First-principles data

α-B in R-3m, +0.75% uniaxial strain along [11-20]; PBEsol (remark: without LO-TO splitting); top zone-centre optical mode 1177 1/cm